{"compound": "Pt2Ni6GeSi3", "space_group": "Pm", "system": "Al substituting for Si (site 1 of 3), 1 in 6", "method": "DFT (PBEsol)", "ΔE_sub [eV]": -0.43}
{"compound": "2H-MoS2", "space_group": "P63/mmc", "system": "P substituting for S, under +1.5% of biaxial strain in the (0001) plane, 1 in 16", "method": "PET-OMat-S (machine-learned potential)", "remark": "doubtful: it includes the strain energy of another functional's geometry", "ΔE_sub [eV]": 1.53}
{"compound": "As3SbSeTe5", "space_group": "P1", "system": "I_Te (site 4 of 5), 1 in 15", "method": "r2SCAN meta-GGA", "remark": "doubtful: it includes the strain energy of another functional's geometry", "ΔE_sub [eV]": 0.08}
{"compound": "Zn3InGaO6", "space_group": "R3m", "system": "Mg substituting for In, 1 in 4", "method": "vdW-DF-cx", "remark": "doubtful: it includes the strain energy of another functional's geometry", "ΔE_sub [eV]": -0.47}
{"compound": "TiZrHfN3", "space_group": "P3m1", "system": "Mo_Hf, 1 in 4", "method": "r2SCAN meta-GGA", "remark": "doubtful: it includes the strain energy of another functional's geometry", "ΔE_sub [eV]": 3.05}
{"compound": "Al6C3N2", "space_group": "R-3m", "system": "Si substituting for N, 1 in 6", "method": "SCAN", "remark": "doubtful: it includes the strain energy of another functional's geometry", "ΔE_sub [eV]": 5.93}
{"compound": "β-trigermanium tetranitride", "system": "S_N (site 1 of 2), 1 in 16", "method": "DFT-LDA", "remark": "doubtful: it includes the strain energy of another functional's geometry", "ΔE_sub [eV]": 3.50}
{"compound": "NaIO2F2", "space_group": "Cmcm", "system": "Hg_Na, 1 in 4", "method": "DFT-LDA", "remark": "doubtful: it includes the strain energy of another functional's geometry", "ΔE_sub [eV]": 4.88}
{"compound": "MgZn2O3", "space_group": "P3m1", "system": "Al substituting for Zn (site 4 of 4), 1 in 12", "method": "DFT (PBEsol)", "remark": "doubtful", "ΔE_sub [eV]": -2.61}
{"compound": "AlGa2N2As", "space_group": "P3m1", "system": "Si_N (next to 4 Ga), 1 in 8", "method": "rSCAN", "remark": "doubtful: it includes the strain energy of another functional's geometry", "ΔE_sub [eV]": 1.89}
{"compound": "BST 50/50 (BaSrTi2O6)", "space_group": "P4mm", "system": "Fe_Ti (site 1 of 2), 1 in 8", "method": "DFT (PBEsol)", "ΔE_sub [eV]": 6.42}
{"compound": "Hf4C3N", "space_group": "Pm-3m", "system": "Se_C, 1 in 12", "method": "r2SCAN meta-GGA", "remark": "doubtful", "ΔE_sub [eV]": 2.31}